{"formula": "orthorhombic LaInO3(100) on a tetragonal SnO2(100) substrate", "xc": "r²SCAN+rVV10", "work of interfacial separation [J/m2]": 2.13, "shortest interfacial contact distance [Å]": 2.03, "interface dipole Δ [eV]": -2.23}
{"formula": "I-42d AgGaS2(110) on P-3m1 ZrSe2(0001)", "xc": "r²SCAN+rVV10", "work of interfacial separation [J/m2]": 0.224, "shortest interfacial contact distance [Å]": 3.21, "interface dipole Δ [eV]": 0.0393}
{"formula": "tetragonal Hf2Si(101) on a cubic ZnSe(110) substrate", "xc": "r²SCAN+rVV10", "shortest interfacial contact distance [Å]": 2.44, "interface dipole Δ [eV]": -1.36}
{"formula": "Y4TaN5", "sg": "I4", "case": "(130) surface", "xc": "r2SCAN", "surface energy [J/m2]": 1.20}
{"formula": "cubic LaNi2(100) on a cubic MgTe2(100) substrate", "xc": "r²SCAN+rVV10", "shortest interfacial contact distance [Å]": 2.50, "interface dipole Δ [eV]": -1.31}
{"formula": "C15 PrMg2(110) on a bcc W(110) substrate", "xc": "r²SCAN+rVV10", "work of interfacial separation [J/m2]": 2.99, "shortest interfacial contact distance [Å]": 2.71, "ΔΦ (PrMg2 relative to W) [eV]": -1.39}
{"formula": "Pb3Ca gate on a-Al2O3", "xc": "r²SCAN with HSE06 band edges", "remark": "a learned potential made the glass; doubtful", "Φ_Bp [eV]": 4.83}
{"formula": "rhombohedral Ba2NF(10-14) on a rhombohedral RbSmSe2(10-14) substrate", "xc": "r²SCAN+rVV10", "work of interfacial separation [J/m2]": 0.659, "shortest interfacial contact distance [Å]": 2.21, "interface dipole Δ [eV]": -1.60}
{"formula": "CdHf gate on a-SiO2", "xc": "r2SCAN", "remark": "a learned potential made the glass", "effective metal work function [eV]": 3.67, "Φ_m,vac (separated metal slab) [eV]": 3.80, "unrelaxed interfacial separation energy per unit area [J/m2]": 0.432}
{"formula": "monoclinic Cu2SiSe3(010) deposited on orthorhombic Y3TaO7(100)", "xc": "r²SCAN+rVV10 with HSE06 band edges", "valence band offset (Cu2SiSe3 relative to Y3TaO7) [eV]": 2.50, "conduction band offset (Cu2SiSe3 relative to Y3TaO7) [eV]": -1.15}
{"formula": "cubic Ge(100) on a cubic MgSe(100) substrate", "xc": "r²SCAN+rVV10", "work of interfacial separation [J/m2]": 0.688, "shortest interfacial contact distance [Å]": 2.80, "interface dipole Δ [eV]": -0.0181}
{"formula": "tetragonal TiAl(101)/monoclinic HfZrO4(10-2) [ferroelectric hafnia (210)]", "xc": "r²SCAN+rVV10 with HSE06 band edges", "remark": "this method failed a lab check: a barrier's change between two metals on one substrate", "Φ_Bn [eV]": 1.24, "Φ_Bp [eV]": 4.48}
{"formula": "monolayer MoSTe stacked on monolayer phosphorene", "xc": "r²SCAN+rVV10", "adhesion energy [meV/Å²]": 19.0, "interlayer distance [Å]": 3.72, "interface dipole Δ [eV]": -0.128}
{"formula": "trigonal La2O2S(0001) deposited on cubic BaTe(100), fit 2", "xc": "r²SCAN+rVV10 with HSE06 band edges", "valence band offset (La2O2S relative to BaTe) [eV]": -1.42, "conduction band offset (La2O2S relative to BaTe) [eV]": 0.615}
{"formula": "Mg2Sn2Sb3N", "sg": "C2", "case": "(110) surface", "xc": "r2SCAN", "surface energy [J/m2]": 0.50}
{"formula": "PtSeS on SnSb2Te4", "xc": "HSE06 with r²SCAN's spin-orbit shift", "calculated energy gap of SnSb2Te4 [eV]": 0.585, "calculated energy gap of PtSeS [eV]": 2.11}
{"formula": "Y5Si3", "sg": "#193", "xc": "r²SCAN+rVV10", "r2SCAN+rVV10 work of adhesion to MgO(001) [J/m2]": 0.62, "r2SCAN+rVV10 interface energy with MgO(001) [J/m2]": 1.99, "ratio of work of adhesion to work of cohesion for the interface with MgO(001) (DFT, r2SCAN+rVV10)": 0.23}
{"formula": "hexagonal WSe2(0001) on an orthorhombic PtF4(110) substrate", "xc": "r²SCAN+rVV10", "work of interfacial separation [J/m2]": 0.396, "shortest interfacial contact distance [Å]": 2.78, "interface dipole Δ [eV]": -3.59}
{"formula": "Pnma ThSe2(001) on Cmcm AgCuS(001)", "xc": "r²SCAN+rVV10", "work of interfacial separation [J/m2]": 1.13, "shortest interfacial contact distance [Å]": 2.34}
{"formula": "hexagonal CdSe(10-10) on a cubic CdS(111)A substrate", "xc": "r²SCAN+rVV10", "work of interfacial separation [J/m2]": 0.620, "shortest interfacial contact distance [Å]": 2.65, "interface dipole Δ [eV]": 0.923}
{"formula": "Al3Ni gate on a-Al2O3", "xc": "r2SCAN", "remark": "a learned potential made the glass; this method failed a lab check: effective work function on HfO₂", "effective metal work function [eV]": 3.67}
{"formula": "cubic Fe(110) on a chalcopyrite CuAlTe2(110) substrate, fit 2", "xc": "r²SCAN+rVV10", "remark": "this method failed a lab check: work of separation", "work of interfacial separation [J/m2]": 1.96}
{"formula": "(10-12)-oriented Mn4FeGa3 surface", "sg": "#162", "xc": "r2SCAN", "surface energy [J/m2]": 1.51}
{"formula": "trigonal Li2CeP2(0001) on a rhombohedral NaYS2(0001) substrate", "xc": "r²SCAN+rVV10", "work of interfacial separation [J/m2]": 0.800, "shortest interfacial contact distance [Å]": 2.47, "interface dipole Δ [eV]": 1.25}